Relaxed structures from a DFT study of these cases:
- an N vacancy with added 2 H near the interface of Al2O3 on GaN(0001)
- an N vacancy near the interface of Al2O3 on GaN(0001)

They can include metastable forms and reference structures, such as a clean host or a free molecule. Learned potentials proposed many of the starting structures, and made any amorphous part.

A periodic cell (Al52Ga75H6N74O79, charge -1), relaxed in r2SCAN:
286
Lattice="11.4785 0 0 -0.4415 11.47 0 -0.3313 -0.3754 23.6772" pbc="T T T"
N 7.849 5.482 0.035
N 0.786 10.073 0.043
N 8.728 2.441 0.114
N 2.519 3.994 0.057
N 10.941 4.77 0.111
N 6.527 0.156 0.231
N 0.325 1.669 0.185
N 4.739 6.251 0.17
N 1.672 7.048 0.249
N 6.953 8.542 0.151
N 3.892 9.349 0.181
N 10.03 7.821 0.305
N 9.142 10.879 0.29
Ga 5.146 1.468 0.669
Ga 2.147 2.184 0.688
Ga 7.343 3.724 0.676
Ga 4.301 4.451 0.742
Ga 2.534 10.61 0.748
Ga 10.466 2.993 0.764
Ga 1.214 5.224 0.788
Ga 9.565 5.987 0.801
Ga 6.546 6.736 0.773
Ga 3.469 7.558 0.817
Ga 0.331 8.341 0.838
Ga 5.654 9.811 0.827
Ga 10.957 11.319 0.805
Ga 8.286 0.717 0.857
Ga 8.671 9.072 0.895
N 5.171 1.422 2.659
N 2.099 2.177 2.658
N 10.489 2.946 2.712
N 7.382 3.711 2.671
N 4.298 4.469 2.699
N 1.215 5.239 2.73
N 9.596 5.997 2.749
N 6.519 6.768 2.729
N 3.425 7.541 2.75
N 2.525 10.598 2.71
N 10.944 11.348 2.744
N 8.274 0.671 2.78
N 0.341 8.308 2.767
N 8.711 9.07 2.815
N 5.635 9.833 2.762
Ga 3.416 0.912 3.341
Ga 5.626 3.196 3.333
Ga 2.541 3.95 3.346
Ga 6.492 0.164 3.37
Ga 0.343 1.673 3.357
Ga 8.712 2.466 3.369
Ga 10.924 4.726 3.375
Ga 7.826 5.48 3.367
Ga 4.75 6.251 3.356
Ga 1.66 7.02 3.391
Ga 10.05 7.782 3.403
Ga 6.943 8.546 3.414
Ga 3.855 9.333 3.377
Ga 0.783 10.081 3.419
Ga 9.168 10.863 3.406
N 6.501 0.156 5.316
N 3.406 0.899 5.298
N 0.333 1.655 5.312
N 8.719 2.445 5.32
N 5.628 3.2 5.291
N 2.538 3.941 5.293
N 10.91 4.716 5.316
N 7.828 5.494 5.317
N 4.747 6.261 5.303
N 1.651 7.004 5.327
N 3.85 9.326 5.321
N 9.173 10.852 5.348
N 10.057 7.781 5.351
N 6.953 8.559 5.353
N 0.768 10.057 5.362
Ga 5.165 1.424 5.944
Ga 4.299 4.478 5.931
Ga 1.207 5.212 5.948
Ga 8.277 0.655 5.958
Ga 2.089 2.169 5.97
Ga 10.492 2.929 5.969
Ga 7.389 3.714 5.96
Ga 9.593 5.999 5.973
Ga 6.508 6.769 5.969
Ga 3.413 7.53 5.959
Ga 0.346 8.261 6.039
Ga 8.735 9.062 5.988
Ga 5.616 9.84 5.962
Ga 2.526 10.592 5.986
Ga 10.939 11.346 6.006
N 8.284 0.645 7.903
N 5.148 1.433 7.887
N 2.081 2.15 7.926
N 10.492 2.898 7.92
N 7.392 3.718 7.91
N 4.299 4.497 7.876
N 1.184 5.151 7.861
N 9.582 6 7.919
N 6.52 6.79 7.915
N 3.42 7.538 7.885
N 8.748 9.066 7.932
N 5.613 9.859 7.902
N 2.507 10.585 7.933
N 0.363 8.217 7.998
N -0.526 11.321 7.961
Ga 6.499 0.191 8.519
Ga 8.717 2.427 8.542
Ga 5.609 3.216 8.513
Ga 2.548 3.94 8.523
Ga 10.883 4.705 8.538
Ga 4.741 6.292 8.528
Ga 6.96 8.597 8.527
Ga 3.839 9.317 8.539
Ga 3.4 0.888 8.582
Ga 0.331 1.628 8.621
Ga 7.825 5.51 8.578
Ga 10.054 7.765 8.625
Ga 0.771 10.002 8.638
Ga 9.176 10.852 8.592
Ga 1.718 6.881 8.72
N 6.49 0.288 10.449
N 5.599 3.252 10.447
N 3.371 0.904 10.536
N 8.718 2.451 10.476
N 2.579 3.961 10.485
N 10.821 4.707 10.495
N 7.784 5.529 10.546
N 4.759 6.344 10.468
N 6.928 8.682 10.462
N 3.859 9.408 10.473
N 9.186 10.894 10.543
N 0.324 1.618 10.621
N 9.931 7.797 10.569
N 0.756 9.978 10.611
Ga 1.196 5.325 10.826
Ga 5.609 9.987 11.001
Ga 5.126 1.5 11.132
Ga 10.461 2.93 11.124
Ga 7.369 3.712 11.057
Ga 4.337 4.565 11.071
Ga 6.502 6.881 11.117
Ga 8.685 9.139 11.141
Ga 8.258 0.687 11.179
Ga 2.099 2.215 11.178
H 0.553 6.813 11.2
Ga 3.504 7.652 11.194
Ga 2.504 10.584 11.218
Ga 9.533 6.011 11.263
Ga -0.54 11.274 11.319
Ga 0.159 8.308 11.454
H 2.037 7.782 11.757
H 8.284 0.627 12.714
O 1.057 5.055 12.722
O 5.389 10.226 12.826
O 7.312 3.326 12.879
O 4.812 4.742 12.927
O 6.669 7.439 12.881
O 4.853 1.762 12.968
O 1.856 2.467 13.019
O 4.191 7.59 12.981
O 9.04 9.022 12.983
O 10.403 3.012 13.074
O -0.272 10.734 13.137
O 2.539 10.839 13.091
O 9.085 6.123 13.158
O 0.089 7.914 13.352
Al 5.609 3.23 13.75
Al 0.535 3.636 13.73
Al 8.215 7.656 13.719
Al 5.431 8.67 13.715
Al 8.744 2.914 13.888
Al 4.158 6.101 13.908
Al 0.859 6.401 13.854
Al 4.163 11.149 13.899
Al 10.545 9.251 14.162
Al 1.145 11.102 14.347
Al 2.82 2.385 14.518
O 2.481 6.206 14.574
O 8.687 1.347 14.78
O -0.218 5.257 14.821
Al 9.417 5.732 14.942
O 6.89 8.602 14.927
O 4.356 9.556 14.925
O 4.146 3.496 14.981
O 5.593 0.538 15.085
O 9.546 7.639 15.145
O 3.119 0.73 15.177
O 0.469 0.78 15.239
O 6.676 2.994 15.24
O 8.972 4.045 15.177
O 1.373 3.162 15.313
O 0.696 9.612 15.278
O 9.424 10.279 15.301
Al 10.188 0.54 15.403
O 4.853 6.54 15.471
Al 7.078 1.216 15.647
O 7.534 5.971 15.726
Al 7.929 9.64 15.994
Al 6.417 7.279 16.185
Al 7.46 4.246 16.29
Al 2.762 6.583 16.294
Al 4.55 0.911 16.531
Al 0.663 2.07 16.645
Al 0.053 5.233 16.617
Al 4.159 9.294 16.614
O 7.245 11.107 16.606
Al 4.348 4.002 16.687
O 0.944 6.756 16.665
O 10.354 1.599 16.814
O 2.76 8.282 16.766
Al 0.997 8.792 16.825
O 9.876 5.845 16.958
Al 9.549 7.599 17.058
O 7.937 8.3 17.155
O 6.198 1.509 17.269
O 3.827 2.405 17.292
O 5.924 4.509 17.387
O 3.171 5.208 17.373
O 5.362 8.177 17.385
O 10.759 8.826 17.436
O 0.204 3.719 17.513
O 4.023 10.829 17.496
O 8.525 3.86 17.766
Al 9.502 2.463 18.048
Al 7.132 0.373 18.122
O 1.54 1.422 18.115
O 1.532 9.769 18.438
Al 9.078 5.358 18.716
O 8.507 1.174 18.778
Al 3.304 2.322 18.977
O 9.646 7.165 19.026
Al 1.571 -0.057 19.129
Al 5.054 7.703 19.064
Al 10.318 9.359 19.07
Al 5.88 4.632 19.203
O -0.608 11.064 19.238
Al 2.9 5.347 19.318
O 5.927 10.782 19.293
Al 0.336 3.498 19.369
O 2.165 3.682 19.401
O 4.627 6.021 19.373
O 1.61 6.644 19.416
O 8.721 10.123 19.384
Al 4.108 10.653 19.391
O 10.575 2.23 19.46
O 10.691 4.947 19.514
O 3.733 8.821 19.474
O 3.389 0.587 19.597
Al 9.895 0.521 19.691
O 4.822 3.25 19.687
O 7.529 5.187 19.714
Al 1.917 8.445 19.652
Al -0.243 6.675 19.855
O 6.491 8.076 19.948
Al 7.146 9.652 19.856
O 0.071 8.508 20.094
O 1.57 -0.313 21.116
O 6.73 2.063 21.345
O 0.53 3.608 21.31
O 3.025 5.168 21.29
O 3.968 10.621 21.343
O 9.348 0.635 21.418
O 3.397 2.272 21.547
O 5.788 4.77 21.526
O 2.016 8.62 21.476
Al 5.236 2.923 21.551
O 8.949 3.841 21.583
Al 7.59 5.122 21.648
O 10.776 6.324 21.59
O 7.25 9.744 21.631
Al 3.139 0.446 21.675
O 8.012 6.911 21.734
O 4.821 7.632 21.747
Al 2.235 3.648 21.831
O 10.023 9.262 21.779
Al 0.461 9.578 21.776
Al 8.34 2.124 21.91
Al 10.599 4.508 21.897
Al 6.622 8.06 21.892
Al 4.462 5.89 21.99
Al 3.647 8.989 21.999
Al 8.762 10.476 22.148
Al 9.612 7.528 22.161
H -0.032 1.27 22.841
H 6.232 -0.249 22.887
H 1.338 6.704 22.906
N 3.077 0.495 23.647
N 5.252 2.849 23.641

A periodic cell (Al52Ga75H6N74O79, charge -2, net moment 1 μB), relaxed in r2SCAN:
286
Lattice="11.4785 0 0 -0.4415 11.47 0 -0.3313 -0.3754 23.6772" pbc="T T T"
N 7.857 5.478 0.034
N 8.741 2.45 0.118
N 2.533 3.993 0.054
N 10.954 4.774 0.106
N 6.967 8.55 0.09
N 0.816 10.078 0.052
N 6.542 0.161 0.206
N 0.338 1.675 0.174
N 4.75 6.26 0.157
N 1.684 7.052 0.245
N 3.912 9.351 0.167
N 9.135 10.876 0.199
N 10.04 7.816 0.306
Ga 5.165 1.47 0.668
Ga 2.161 2.182 0.68
Ga 7.354 3.726 0.679
Ga 4.313 4.459 0.735
Ga 6.562 6.755 0.744
Ga 2.557 10.614 0.745
Ga 8.309 0.709 0.822
Ga 10.48 3 0.761
Ga 1.226 5.228 0.782
Ga 9.575 5.988 0.796
Ga 3.481 7.564 0.807
Ga 0.339 8.346 0.832
Ga 5.681 9.812 0.795
Ga 10.944 11.318 0.758
Ga 8.676 9.086 0.851
N 5.184 1.435 2.655
N 2.11 2.191 2.653
N 10.5 2.963 2.709
N 7.391 3.723 2.672
N 4.307 4.482 2.693
N 1.225 5.253 2.725
N 9.607 6.006 2.743
N 6.534 6.786 2.707
N 3.438 7.557 2.74
N 5.652 9.849 2.735
N 2.541 10.616 2.702
N 10.945 11.363 2.71
N 8.288 0.683 2.756
N 0.351 8.322 2.761
N 8.719 9.088 2.781
Ga 3.428 0.929 3.34
Ga 0.35 1.685 3.346
Ga 5.635 3.211 3.333
Ga 2.548 3.967 3.346
Ga 4.768 6.265 3.341
Ga 6.509 0.176 3.358
Ga 8.723 2.476 3.363
Ga 10.937 4.742 3.378
Ga 7.836 5.495 3.359
Ga 1.671 7.036 3.383
Ga 10.051 7.798 3.381
Ga 6.957 8.564 3.395
Ga 3.874 9.353 3.358
Ga 0.79 10.106 3.394
Ga 9.177 10.875 3.389
N 6.513 0.179 5.306
N 3.413 0.929 5.295
N 0.339 1.684 5.303
N 8.728 2.469 5.316
N 5.634 3.224 5.29
N 2.539 3.974 5.296
N 10.926 4.743 5.321
N 7.84 5.513 5.307
N 4.766 6.279 5.285
N 1.662 7.036 5.319
N 10.054 7.802 5.33
N 6.963 8.585 5.335
N 3.867 9.36 5.298
N 0.777 10.095 5.336
N 9.181 10.874 5.332
Ga 5.174 1.447 5.943
Ga 4.304 4.503 5.935
Ga 3.44 7.563 5.924
Ga 11.386 -0.094 5.997
Ga 8.288 0.678 5.957
Ga 2.094 2.199 5.974
Ga 10.5 2.959 5.978
Ga 7.396 3.738 5.963
Ga 1.215 5.25 5.964
Ga 9.602 6.021 5.976
Ga 6.526 6.794 5.959
Ga 0.34 8.305 5.997
Ga 8.741 9.086 5.982
Ga 5.628 9.863 5.962
Ga 2.539 10.616 5.978
N 3.451 7.576 7.833
N -0.084 -0.107 7.946
N 8.292 0.673 7.9
N 5.153 1.461 7.883
N 2.079 2.199 7.927
N 10.497 2.946 7.93
N 7.389 3.747 7.915
N 4.292 4.529 7.877
N 1.187 5.236 7.901
N 9.586 6.021 7.918
N 6.544 6.823 7.899
N 0.334 8.287 7.943
N 8.756 9.094 7.926
N 5.625 9.886 7.903
N 2.523 10.612 7.922
Ga 6.504 0.219 8.523
Ga 5.6 3.246 8.52
Ga 4.763 6.329 8.509
Ga 6.973 8.626 8.537
Ga 3.397 0.923 8.579
Ga 0.328 1.665 8.628
Ga 8.719 2.457 8.551
Ga 2.531 3.996 8.56
Ga 10.887 4.749 8.598
Ga 7.83 5.537 8.593
Ga 1.692 7.018 8.595
Ga 10.05 7.783 8.624
Ga 3.852 9.341 8.563
Ga 0.777 10.054 8.636
Ga 9.185 10.878 8.594
H 2.248 7.649 10.046
N 6.493 0.319 10.449
N 4.822 6.373 10.429
N 3.359 0.938 10.529
N 8.689 2.461 10.484
N 5.566 3.281 10.453
N 2.516 4.038 10.502
N 10.764 4.71 10.541
N 6.969 8.714 10.475
N 3.898 9.441 10.507
N 9.198 10.903 10.544
N 0.307 1.636 10.62
N 7.771 5.545 10.568
N 9.962 7.766 10.568
N 0.77 9.979 10.581
Ga 1.108 5.475 11.009
Ga 5.639 10.019 11.019
Ga 5.11 1.523 11.127
Ga 10.433 2.932 11.141
Ga 7.339 3.727 11.063
Ga 4.291 4.625 11.052
Ga 6.516 6.923 11.124
Ga 8.753 9.135 11.149
Ga 8.263 0.693 11.186
Ga 2.079 2.262 11.155
Ga 3.516 7.632 11.204
Ga 2.496 10.595 11.206
Ga 9.505 6.014 11.303
Ga 0.355 8.008 11.288
Ga -0.505 11.251 11.293
H 2.597 6.352 11.824
H 8.273 0.627 12.72
O 0.833 4.925 12.813
O 7.268 3.348 12.892
O 4.756 4.766 12.914
O 6.649 7.505 12.91
O 5.435 10.293 12.851
O 4.837 1.755 12.977
O 1.835 2.398 13.021
O 4.161 7.708 13.013
O 9.025 9.044 13.012
O 10.341 2.932 13.112
O -0.259 10.775 13.13
O 2.55 10.853 13.085
O 9.035 6.159 13.233
O 0.018 7.855 13.338
Al 0.483 3.481 13.743
Al 5.436 8.741 13.719
Al 5.567 3.251 13.752
Al 3.971 6.135 13.777
Al 8.196 7.694 13.765
Al 8.691 2.937 13.915
Al 0.714 6.332 13.867
Al 4.164 11.209 13.889
Al 10.58 9.3 14.082
Al 1.158 11.108 14.339
Al 2.809 2.363 14.513
O 2.351 6.207 14.54
O 8.674 1.377 14.801
O -0.331 5.309 14.936
O 4.374 9.593 14.939
O 4.109 3.488 14.965
Al 9.35 5.772 15.038
O 5.583 0.563 15.101
O 6.85 8.534 15.056
O 3.117 0.718 15.185
O 8.88 4.085 15.2
O 0.697 9.6 15.248
O 0.475 0.772 15.253
O 6.627 2.996 15.262
O 1.357 3.141 15.313
O 9.351 7.667 15.302
O 9.436 10.286 15.285
Al 10.184 0.549 15.395
O 4.661 6.412 15.413
Al 7.074 1.219 15.66
O 7.44 5.976 15.894
Al 7.964 9.625 16.036
Al 6.147 7.12 16.062
Al 7.41 4.217 16.347
Al 2.727 6.553 16.252
Al 4.563 0.907 16.55
Al 4.149 9.291 16.613
O 7.265 11.13 16.55
Al 0.675 2.075 16.66
Al 4.311 4.011 16.663
Al -0.003 5.271 16.683
O 0.931 6.765 16.721
O 2.76 8.264 16.718
O 10.369 1.615 16.808
Al 0.993 8.74 16.779
O 9.809 5.865 17.041
Al 9.467 7.635 17.236
O 6.214 1.482 17.311
O 3.853 2.409 17.286
O 5.333 8.08 17.34
O 5.872 4.49 17.41
O 3.127 5.196 17.366
O 0.216 3.737 17.531
O 8.028 8.681 17.548
O 10.785 8.794 17.452
O 4.037 10.815 17.505
O 8.504 3.821 17.79
Al 7.17 0.318 18.108
O 1.619 1.452 18.106
Al 9.495 2.435 18.053
O 1.522 9.755 18.423
O 8.543 1.116 18.771
Al 9.061 5.315 18.758
Al 3.328 2.316 18.97
Al 5.042 7.642 19.044
Al 10.526 9.518 19.025
Al 1.688 -0.036 19.108
O 9.593 7.113 19.097
O -0.055 -0.264 19.188
Al 5.861 4.602 19.223
O 6.057 10.563 19.16
Al 2.872 5.338 19.312
Al 0.343 3.499 19.38
O 2.177 3.668 19.42
O 4.593 5.976 19.372
O 1.6 6.638 19.427
O 3.752 8.799 19.437
Al 7.401 9.336 19.419
Al 4.227 10.611 19.394
O 10.569 2.252 19.462
O 10.697 4.938 19.546
O 8.937 10.155 19.533
O 3.464 0.566 19.584
Al 1.934 8.437 19.643
Al 9.942 0.533 19.717
O 4.834 3.211 19.706
O 7.515 5.127 19.732
Al -0.258 6.686 19.866
O 6.537 7.897 19.851
O 0.094 8.52 20.084
O 1.187 11.132 21.109
O 0.539 3.588 21.318
O 3.018 5.165 21.299
O 4.032 10.606 21.325
O 9.385 0.656 21.431
O 6.746 2.052 21.357
O 7.324 9.636 21.412
O 5.785 4.757 21.531
O 2.05 8.611 21.466
O 3.408 2.255 21.553
Al 5.248 2.909 21.563
O 8.964 3.834 21.588
O 10.812 6.328 21.605
Al 3.183 0.428 21.671
Al 7.594 5.101 21.657
O 8.044 6.872 21.727
O 4.843 7.624 21.696
Al 2.247 3.636 21.827
Al 6.658 8.052 21.78
O 10.096 9.239 21.827
Al 0.496 9.567 21.795
Al 8.362 2.116 21.915
Al 10.613 4.51 21.887
Al 4.464 5.889 21.975
Al 3.683 8.979 21.989
Al 8.753 10.424 22.012
Al 9.63 7.523 22.161
H -0.028 1.292 22.83
H 6.241 -0.238 22.86
H 1.347 6.703 22.902
N 3.102 0.492 23.642
N 5.264 2.851 23.643

A periodic cell (Al52Ga75H6N74O79, charge -2, net moment 1 μB), relaxed in r2SCAN:
286
Lattice="11.4785 0 0 -0.4415 11.47 0 -0.3313 -0.3754 23.6772" pbc="T T T"
N 7.856 5.479 0.035
N 8.739 2.452 0.117
N 2.532 3.994 0.05
N 10.953 4.776 0.107
N 6.968 8.55 0.09
N 0.817 10.079 0.051
N 6.543 0.163 0.204
N 0.337 1.676 0.167
N 4.751 6.261 0.156
N 1.685 7.054 0.243
N 3.916 9.353 0.168
N 9.135 10.877 0.191
N 10.039 7.818 0.304
Ga 5.167 1.472 0.664
Ga 2.162 2.181 0.671
Ga 7.354 3.728 0.679
Ga 4.314 4.461 0.729
Ga 6.562 6.757 0.743
Ga 2.559 10.617 0.739
Ga 10.942 11.319 0.75
Ga 8.311 0.71 0.818
Ga 10.479 3 0.755
Ga 1.227 5.229 0.776
Ga 9.572 5.992 0.792
Ga 3.483 7.566 0.803
Ga 0.339 8.347 0.826
Ga 8.676 9.09 0.846
Ga 5.685 9.814 0.793
N 2.111 2.19 2.644
N 5.189 1.439 2.653
N 10.499 2.963 2.703
N 7.393 3.728 2.674
N 4.311 4.485 2.687
N 1.225 5.254 2.721
N 9.604 6.01 2.739
N 6.536 6.789 2.708
N 3.44 7.56 2.738
N 5.657 9.851 2.735
N 2.544 10.619 2.696
N 10.944 11.366 2.704
N 8.29 0.684 2.753
N 0.352 8.325 2.757
N 8.719 9.091 2.779
Ga 3.433 0.933 3.332
Ga 0.35 1.687 3.337
Ga 5.637 3.215 3.332
Ga 2.553 3.965 3.331
Ga 4.771 6.267 3.336
Ga 3.878 9.359 3.35
Ga 6.512 0.179 3.356
Ga 8.722 2.478 3.36
Ga 10.93 4.743 3.363
Ga 7.835 5.5 3.362
Ga 1.673 7.039 3.373
Ga 10.051 7.8 3.374
Ga 6.96 8.566 3.399
Ga 0.792 10.111 3.382
Ga 9.177 10.876 3.387
N 6.516 0.184 5.306
N 3.421 0.934 5.287
N 0.339 1.688 5.295
N 8.725 2.472 5.315
N 5.636 3.233 5.29
N 2.548 3.968 5.278
N 10.912 4.742 5.303
N 7.84 5.521 5.314
N 4.769 6.283 5.282
N 1.666 7.036 5.314
N 10.057 7.805 5.325
N 6.968 8.585 5.342
N 3.875 9.367 5.289
N 0.782 10.104 5.325
N 9.182 10.874 5.333
Ga 5.181 1.456 5.942
Ga 4.305 4.51 5.937
Ga 1.207 5.228 5.913
Ga 3.453 7.573 5.901
Ga 11.388 -0.089 5.99
Ga 8.29 0.68 5.957
Ga 2.097 2.197 5.962
Ga 10.497 2.959 5.971
Ga 7.396 3.745 5.968
Ga 9.603 6.027 5.979
Ga 6.524 6.796 5.973
Ga 0.34 8.317 5.972
Ga 8.748 9.086 5.991
Ga 5.636 9.869 5.962
Ga 2.545 10.623 5.966
N 1.175 5.2 7.832
N 3.46 7.6 7.821
N -0.079 -0.106 7.938
N 8.299 0.676 7.901
N 5.165 1.478 7.882
N 2.081 2.195 7.913
N 10.495 2.947 7.924
N 7.391 3.761 7.92
N 4.286 4.546 7.88
N 9.593 6.036 7.928
N 6.53 6.826 7.917
N 0.36 8.296 7.926
N 8.779 9.085 7.939
N 5.638 9.89 7.903
N 2.534 10.626 7.905
Ga 1.714 6.989 8.388
Ga 6.51 0.226 8.527
Ga 8.715 2.464 8.55
Ga 5.599 3.268 8.535
Ga 2.529 3.99 8.54
Ga 6.987 8.627 8.546
Ga 3.412 0.933 8.565
Ga 0.329 1.666 8.619
Ga 10.892 4.749 8.577
Ga 7.832 5.553 8.608
Ga 4.744 6.344 8.551
Ga 3.861 9.361 8.56
Ga 0.795 10.071 8.63
Ga 9.192 10.879 8.596
Ga 10.094 7.788 8.653
H 1.857 6.584 9.915
N 6.498 0.319 10.451
N 3.389 0.958 10.512
N 8.693 2.48 10.482
N 5.563 3.322 10.464
N 2.523 3.99 10.485
N 10.81 4.742 10.533
N 4.7 6.443 10.467
N 7.006 8.708 10.48
N 3.88 9.442 10.485
N 9.206 10.9 10.543
N 0.305 1.648 10.613
N 7.776 5.588 10.585
N 10.145 7.778 10.606
N 0.796 10.05 10.568
Ga 5.64 10.003 11.013
Ga 5.133 1.549 11.127
Ga 2.088 2.228 11.143
Ga 10.433 2.945 11.132
Ga 7.342 3.757 11.078
Ga 4.266 4.671 11.12
Ga 1.172 5.293 11.096
Ga 6.447 6.941 11.132
Ga 8.818 9.112 11.148
Ga 8.269 0.695 11.186
Ga 2.525 10.637 11.191
Ga 9.539 6.062 11.32
Ga 3.276 7.71 11.316
Ga -0.508 11.267 11.292
Ga 0.615 8.143 11.431
H 2.861 5.892 12.158
H 8.292 0.62 12.719
O 5.415 10.286 12.84
O 7.294 3.312 12.889
O 4.884 4.754 12.944
O 0.751 4.881 12.87
O 6.609 7.518 12.911
O 4.845 1.746 12.977
O 1.85 2.375 13.012
O 4.104 7.718 13.035
O 9.014 9.036 13.015
O 10.34 2.889 13.107
O -0.258 10.75 13.12
O 2.546 10.867 13.076
O 9.019 6.176 13.24
O 0.019 7.857 13.352
Al 0.482 3.392 13.745
Al 3.877 6.088 13.696
Al 5.392 8.734 13.715
Al 5.59 3.244 13.756
Al 8.156 7.702 13.768
Al 8.699 2.923 13.923
Al 0.672 6.316 13.902
Al 4.162 11.217 13.883
Al 10.558 9.293 14.097
Al 1.151 11.098 14.338
Al 2.818 2.349 14.516
O 2.293 6.188 14.576
O 8.671 1.368 14.811
O 4.36 9.608 14.939
O 4.104 3.479 14.957
O -0.379 5.366 14.985
O 5.576 0.568 15.103
Al 9.311 5.785 15.051
O 6.824 8.522 15.059
O 3.109 0.707 15.19
O 0.459 0.774 15.233
O 8.882 4.08 15.203
O 6.63 2.986 15.267
O 1.355 3.123 15.31
O 9.321 7.688 15.32
O 0.682 9.6 15.257
O 9.42 10.283 15.287
Al 10.173 0.54 15.406
O 4.604 6.382 15.381
Al 7.07 1.211 15.665
O 7.418 5.963 15.854
Al 6.094 7.079 16.021
Al 7.947 9.608 16.037
Al 7.407 4.211 16.345
Al 2.724 6.552 16.254
O 7.253 11.12 16.549
Al 4.561 0.906 16.554
Al 4.302 4.023 16.649
Al 4.143 9.289 16.61
Al 0.669 2.075 16.662
Al -0.034 5.298 16.715
O 2.752 8.267 16.713
O 10.37 1.611 16.814
O 0.918 6.778 16.779
Al 0.985 8.739 16.792
O 9.764 5.88 17.07
O 6.211 1.479 17.317
O 3.853 2.416 17.28
Al 9.456 7.653 17.257
O 5.322 8.054 17.321
O 5.867 4.5 17.401
O 3.122 5.197 17.378
O 0.207 3.744 17.528
O 10.773 8.812 17.463
O 4.038 10.812 17.507
O 8.022 8.701 17.574
O 8.495 3.821 17.796
Al 7.168 0.313 18.108
O 1.617 1.451 18.101
Al 9.49 2.437 18.053
O 1.526 9.756 18.428
O 8.544 1.111 18.767
Al 9.052 5.324 18.767
Al 3.328 2.319 18.964
Al 5.045 7.637 19.032
Al 10.52 9.519 19.043
Al 1.686 -0.035 19.107
O 9.594 7.132 19.123
O -0.057 -0.261 19.192
Al 5.857 4.603 19.215
O 6.057 10.561 19.161
Al 2.872 5.338 19.312
Al 0.338 3.505 19.379
O 2.173 3.666 19.425
O 4.594 5.975 19.378
O 1.605 6.638 19.448
O 3.757 8.797 19.434
Al 7.403 9.334 19.412
Al 4.227 10.61 19.391
O 10.565 2.258 19.463
O 10.695 4.947 19.542
O 3.463 0.569 19.582
Al 1.941 8.437 19.646
O 8.935 10.16 19.565
Al 9.942 0.539 19.72
O 4.833 3.213 19.703
O 7.507 5.132 19.734
O 6.534 7.898 19.849
Al -0.253 6.692 19.874
O 0.102 8.526 20.093
O 1.629 -0.335 21.11
O 0.535 3.592 21.318
O 3.02 5.163 21.3
O 4.034 10.608 21.322
O 9.385 0.663 21.434
O 6.745 2.054 21.355
O 7.314 9.637 21.418
O 5.783 4.755 21.536
O 2.056 8.615 21.47
O 3.41 2.256 21.553
Al 5.248 2.911 21.559
O 8.962 3.839 21.588
O 10.813 6.329 21.61
Al 3.185 0.43 21.665
Al 7.59 5.103 21.658
O 8.041 6.872 21.728
O 4.843 7.625 21.7
Al 2.245 3.636 21.82
Al 6.656 8.053 21.778
O 10.097 9.239 21.83
Al 0.5 9.567 21.793
Al 8.36 2.119 21.914
Al 10.611 4.513 21.89
Al 4.465 5.89 21.972
Al 3.689 8.982 21.989
Al 8.751 10.424 21.998
Al 9.628 7.524 22.158
H -0.03 1.293 22.824
H 6.243 -0.239 22.859
H 1.349 6.705 22.9
N 3.104 0.494 23.638
N 5.265 2.851 23.642
